PBE0-D3(BJ) gives the gas-phase reaction Ir(hfac)(CO)2 → Ir(hfac)(CO) + CO (hfac: hexafluoroacetylacetonato) a Ir-C distance to the leaving ligand in the reactant of 1.836 Å, a total Wiberg-Mayer bond order to the leaving ligand of 1.14, a relaxed force constant of the bond that breaks of 443 N/m, a Bader charge on the leaving ligand in the reactant of -0.09 e and an electronic dissociation energy to unrelaxed fragments of 336 kJ/mol.